First-principles data

cubic LaAu4Ag (No. 216) | HSE06 | volume: 20.6 Å³ per atom
cubic K3NaNb4O12 (No. 229) | PET-OMat-S (machine-learned potential) | volume: 13.2 Å³ per atom
tetragonal LuZnSbO (No. 129) | PBEsol | volume: 18.4 Å³ per atom
orthorhombic Cd2Hg2SeTe3 (No. 42) | HSE06 | volume: 33.7 Å³ per atom
chalcopyrite lithium indium ditelluride | LDA | volume: 31.0 Å³ per atom
Zr3Ni4Zn2 (C2/m) | r2SCAN+rVV10 | volume: 15.0 Å³ per atom
La4NiPdSn8 (Cm) | r²SCAN | volume: 26.9 Å³ per atom
tetragonal Fe7Pd9 (No. 139) | MEAM (force field) (remark: not the ground state; doubtful: it relaxed to a cell whose proportions differ from the given one's by over 8%) | volume: 13.8 Å³ per atom
tetragonal Fr2NaLiSe2 (No. 115) | HSE06 | volume: 32.8 Å³ per atom
cubic SrMnIn3 (No. 221), +1% [001] uniaxial strain | LDA | volume: 24.7 Å³ per atom
trigonal Hf2Zr2CN3 (No. 156), (0001)-plane biaxial strain: +3% | r²SCAN | volume: 12.6 Å³ per atom
monoclinic PdAgCu3 (No. 15) | r²SCAN | volume: 13.3 Å³ per atom
hexagonal CaAuAs (No. 187) | mBEEF | volume: 22.8 Å³ per atom
orthorhombic Cs2Ag2ZrSe4 (No. 21) | LDA | volume: 28.9 Å³ per atom
FeSbO4 (I41md), +1.2% biaxial strain in the (001) plane | PET-OMat-S (machine-learned potential) | volume: 11.7 Å³ per atom
rhombohedral In3Ga4P4As3 (No. 160) | SevenNet-l3i5 (machine-learned potential) | volume: 24.5 Å³ per atom
monoclinic InAl7As7P (No. 8) | PBEsol | volume: 23.2 Å³ per atom
rhombohedral KBiHf2O6 (No. 146) | HSE06 | volume: 14.0 Å³ per atom
monoclinic Ca2HgO2I2 (No. 12) | r²SCAN | volume: 24.4 Å³ per atom
tetragonal SrEu4Ag5 (No. 123) | r²SCAN | volume: 27.6 Å³ per atom
orthorhombic CaMgZn2Se4 (No. 44) | MACE-MPA-0 (machine-learned potential) | volume: 28.7 Å³ per atom
SrMoW5S8 (P1), at 15 GPa | PBEsol | volume: 16.1 Å³ per atom
rhombohedral Ag2CuAl4 (No. 160) | PBEsol | volume: 15.4 Å³ per atom
orthorhombic Ca8Mg5Zn (No. 65), at 4 GPa | PET-OMAD-S (machine-learned potential) | volume: 27.2 Å³ per atom